Calculated properties

crystal; system; theory; remark; result
(2×1) phase of Cl-covered Si(001); reaction GeH2(g) + Cl* → GeH2Cl* (insertion in a surface bond) at a surface Ge atom next to Ge, 2.36 nm² cell; RPBE//r2SCAN+rVV10; "not checked against measurements; a barrierless path may exist"; "transition-state energy relative to the adsorbed state 0.04 eV; apparent activation energy (TS relative to the separated reactants) 0.23 eV; activation energy for the back reaction 1.83 eV; overall activation energy, largest rise from any state to a later one 0.23 eV"
(101) face of alpha-cristobalite SiO2 carrying 4.9 hydroxyls per square nanometre as single silanols; "F atom (in C2F3O2; bonded to C; one of 3 alike) of the adsorbed product of the step OH* + CF3COOH → O2CCF3* + H2O, coverage 0.61 per nm²"; r2SCAN ΔSCF on r2SCAN+rVV10 geometries; "its lab check passed, but had no case like this; the product may have lower forms"; F 1s binding energy (referenced to the vacuum level of the adsorbate-free surface, calibrated to one measured line) 694.09 eV
gas-phase ion-pair formation e⁻ + Zn(OMe) → Zn⁺ + OCH3⁻ + e⁻; -; ωB97M-V//ωB97X-D3(BJ); not checked against measurements; thermodynamic energy threshold E_thr at 0 K 9.03 eV
perovskite BaTiO3 with 1 Ga for Ti and 1 Nb for Ti in 8 formula units; lowest arrangement found, stress-free, space group Cm, pseudocubic axes a ≤ b ≤ c; PBEsol on r2SCAN+rVV10 geometries; not checked against measurements; "mean Born dynamical charge of niobium in the a direction 8.07 e; ⟨Z*_bb⟩ of Nb 8.07 e; avg. Nb Born effective charge (BEC, cc component) 6.63 e; mean Born dynamical charge of gallium in the a direction 4.41 e; ⟨Z*_bb⟩ of Ga 4.41 e; avg. Ga Born effective charge (BEC, cc component) 4.42 e"